Calculated properties

Task: estimate the r2SCAN meta-GGA result for the (11-20) BaAgBi surface [P-6m2, no. 187] (slab thickness = 12.2 Å).
Answer: theoretical energy gap 0.00 eV

Q: What does r2SCAN meta-GGA give for neutral In_Cu in CaCu4In [F-43m, no. 216] (24 atoms per supercell)?
A: The electronic DOS in a window of about ±0.4 eV centered on the Fermi energy is 0.304 states/eV per atom.

Task: estimate the DFT (PBEsol) result for Zn_Mn in La3MnAlS7 [P63, no. 173] (on 1 of 4 sublattice sites) (remark: not the ground state).
Answer: unit cell dimension a 10.10 Å, c 5.967 Å, mean dopant–neighbour distance over the 6 closest atoms 2.560 Å and atomic volume change ΔΩ/Ω0 -0.163 %

Task: estimate the r²SCAN+D3(BJ)-ATM result for the (100) KRh2P2 surface [I4/mmm, no. 139] (slab thickness = 5.8 Å).
Answer: theoretical energy gap 0.00 eV

Q: What does HSE06 hybrid DFT give for a thin (001)-oriented layer of RhAsTe (thickness t ≈ 12 Å)?
A: The CBM depth below vacuum is 4.55 eV.

Q: What does optPBE-vdW give for the (101) RhCu4Al5 surface [P4/m, no. 83] (slab thickness = 10.9 Å)?
A: The vacuum work function is 4.52 eV.

Task: estimate the PBEsol+DMFT result for Ge_Bi in NaMnBi [P4/nmm, no. 129] (on 1 of 8 sublattice sites).
Answer: long-time d-shell moment in the paramagnet (maximum over sites) 4.619 μ_B and maximum short-time (τ = 0) d-shell moment 4.663 μ_B

Task: estimate the DFT-LDA result for the (111) Sc2Ni6B surface [Fm-3m, no. 225] (slab thickness = 17.3 Å).
Answer: electronic DOS in a window of about ±0.2 eV centered on the Fermi energy 0.499 states/eV per atom